First-principles data

PET-OMat-S+D3(BJ) (machine-learned potential) gives Bi1 Sb3 Te6 (No. 6) (remark: without LO-TO splitting) a highest zone-center phonon of 159 cm-1.

SCAN gives Ba1 Ga1 Mg14 (No. 38) a density of states within about 0.4 eV of the Fermi level of 0.466 states/eV per atom.

LDA gives Al replacing Zn (AlZn) (site 2 of 2) in 4H-ZnS (6.25% Al doping, +0.5% biaxial strain in the (0001) plane) a computed widest gap near the Fermi level of 2.138 eV and a computed gap between filled and empty levels of 0.000 eV. In experiments on undoped ZnS (4H, P63mc), the band gap is 3.85 eV.

PBEsol gives a (100)-oriented Cd4 Mg1 S1 Se4 surface (No. 44) (t_film = 8.5 Å) an electron affinity of 4.27 eV.

PBE predicts that a (110)-oriented zinc-blende Si0.5Ge0.5 surface (No. 216) (15.7 Å slab, dangling bonds saturated with H) has an electron affinity of 3.57 eV.

WC predicts that La replacing Ba (LaBa) in rhombohedral BaTiO3 (No. 160) (25% La-doped) has a computed widest gap near the Fermi level of 2.129 eV and a computed gap between filled and empty levels of 0.000 eV. In experiments on undoped BaTiO3 (perovskite, P4mm), the band gap is 3.3 eV (approximate).

r2SCAN gives Ir2Al9 (P21/c) (remark: doubtful: it includes the strain energy of another functional's geometry) a formation energy of -0.55 eV/atom.

r2SCAN gives Cl5 Cs4 Ge1 I7 Sn1 (No. 1) a volume of 40.5 Å³/atom.

PBEsol predicts that a neutral O self-interstitial (O(i)) in baddeleyite-type HfO2 (calculated in a cell of 24 atoms) has a largest shift of a host atom of 0.690 Å.

r2SCAN gives a free-standing 2D crystal of As1 Bi1 Ge1 Se4 (remark: doubtful) an electron affinity of 4.80 eV.

r2SCAN predicts that a (110)-oriented Ga1 Sc1 surface (No. 221) (t_film = 14.2 Å) has a work function of 3.87 eV.

r²SCAN+D3(BJ) gives Nb replacing Ti (NbTi) in Mo1 S3 Se1 Ti1 (No. 156) (on 1 of 4 sublattice sites) a substitution energy of 0.78 eV.